First-principles data

With PBE, we obtain for O3-sodium chromium oxide (-3% uniaxial strain along [1-100]) (remark: not the ground state) a maximum site-projected spin moment of 2.697 μ_B. Calculations on LiMnF3 (R-3) (-1.5% biaxial strain in the (11-20) plane) with r2SCAN yield a maximum site-projected spin moment of 4.594 μ_B, an elastic strain energy of 1.970 meV/atom and a mean in-plane stress σ_∥ (positive = tensile) of -1.554 GPa.